First-principles data

Crystal & Space group & Case & Theory & Remark & Result \\
\hline
KAg2VO4 & C2/c & - & r2SCAN+rVV10, without spin-orbit coupling, averaged at 300 K, over all directions & - & avg. m$_{h}$* 1.63 m₀ \\
Cu2BeSnSe4 & I-4 & - & HSE06 hybrid DFT & - & formation energy from the elements -0.54 eV/atom \\
Zn$_{17}$ScLa$_{17}$GeSi$_{18}$ & Pmm2 & - & r2SCAN meta-GGA & - & formation energy from the elements -0.71 eV/atom \\
AgCuSe (copper silver selenide) & C2/m & (1 1 0)-oriented surface & r2SCAN meta-GGA & perhaps lowered by a distortion & surface formation energy 0.29 J/m^2 \\
TaCu3Po4 & P-43m & - & r2SCAN meta-GGA & - & bulk modulus K 32 GPa \\
MoSi2O7 & P4/mnc & - & r2SCAN+U & - & volume 16.4 A^3/atom \\
Ni$_{2}$K$_{3}$IO$_{9}$ & P6$_{3}$/mmc & - & r2SCAN+U & - & formation energy from the elements -1.04 eV/atom \\
Zn$_{2}$CdTe$_{3}$ & Cc & - & G₀W₀@r2SCAN (with r2SCAN's spin-orbit coupling added) & - & calculated direct bandgap E$_{g}$,dir (G0W0 with SOC) 1.96 eV; calculated E$_{g}$,dir − E$_{g}$ (G0W0+SOC) 0.00 eV \\
RhAcSi$_{3}$ & I4mm & - & DFT (PBEsol) & - & calculated bandgap energy 0.00 eV \\
Sn$_{5}$GeO$_{12}$ & Pmmm & - & r2SCAN+rVV10 & - & G-modulus 100 GPa; E 259 GPa \\
Cd$_{6}$Te$_{5}$S & P3m1 & - & r2SCAN+rVV10 & - & magnetization M 0.00 μB/atom \\
Zn$_{6}$Ni$_{11}$Th$_{2}$(01$\bar{1}$1) surface & R$\bar{3}$m & spin polarization neglected & r2SCAN meta-GGA & - & surface formation energy 1.67 J/m^2 \\